DFT results

Crystal & Space group & System & Functional & Remark & Result \\
\hline
MgTi2C(11-20) slab & P63/mmc & 7.7 Å thick layer & AM05 & - & density of states within about 0.2 eV of the Fermi level 0.952 states/eV per atom \\
La3IrNi2Sn3(10-10) slab & P-62m & 6.4 Å thick layer & HSE06 & - & density of states within about 0.2 eV of the Fermi level 0.474 states/eV per atom \\
Ta4WMo(110) slab & P4/mmm & 4.5 Å thick layer & N12 & doubtful & density of states within about 0.2 eV of the Fermi level 1.297 states/eV per atom \\
Nb2NiGe2(100) slab & C2/m & 8.6 Å thick layer & r2SCAN & - & density of states within about 0.2 eV of the Fermi level 0.569 states/eV per atom \\
IrSnTe4(010) slab & C2/m & 6.1 Å thick layer & r2SCAN & - & density of states within about 0.2 eV of the Fermi level 0.508 states/eV per atom \\
SrCu2As2(100) slab & P4/nmm & 8.5 Å thick layer & HSE12s & - & density of states within about 0.2 eV of the Fermi level 0.415 states/eV per atom \\
Sr2Ir(110) slab & Fm-3m & 10.1 Å thick layer & PBEsol & - & density of states within about 0.2 eV of the Fermi level 0.980 states/eV per atom \\
Ba5Zn4Ga(110) slab & P4/mmm & 8.5 Å thick layer & HSE12s & doubtful & density of states within about 0.2 eV of the Fermi level 0.784 states/eV per atom \\
Ti3CrRu4(110) slab & P4/mmm & 8.6 Å thick layer & r2SCAN & - & density of states within about 0.2 eV of the Fermi level 0.789 states/eV per atom; spin polarisation near the Fermi level 16.56 %; largest spin moment on one atom 3.206 μB \\
AuSnSb(001) slab & Pbca & 19.7 Å thick layer & rMS-RPBEl & - & density of states within about 0.2 eV of the Fermi level 0.384 states/eV per atom \\
MgHf2Ni4Al(10-10) slab & P-3m1 & 7.1 Å thick layer & LDA & - & density of states within about 0.2 eV of the Fermi level 0.625 states/eV per atom \\
Co2Cu2Al & I4/mmm & - & PBEsol & - & density of states within about 0.2 eV of the Fermi level 1.034 states/eV per atom; spin polarisation near the Fermi level -59.12 %; shear modulus (Hill average) 73.45 GPa; Young's modulus (Hill average) 194.7 GPa; elastic constant C11 234.1 GPa; elastic constant C12 156.0 GPa \\
rutile VO2 & P42/mnm & (101) surface, 7.2 Å film & PBEsol & - & density of states within about 0.2 eV of the Fermi level 0.322 states/eV per atom; spin polarisation near the Fermi level 75.23 %; largest spin moment on one atom 1.313 μB \\
BaPd2P4(100) slab & I4/mmm & 3.4 Å thick layer & PBEsol & doubtful & density of states within about 0.2 eV of the Fermi level 0.314 states/eV per atom \\
Sc3CoAg2(010) slab & Cmmm & 20.5 Å thick layer & HSE12s & - & density of states within about 0.2 eV of the Fermi level 0.657 states/eV per atom \\
Co4Pt & I4/m & - & r2SCAN & - & density of states within about 0.2 eV of the Fermi level 0.944 states/eV per atom; spin polarisation near the Fermi level -73.24 %; largest spin moment on one atom 1.933 μB \\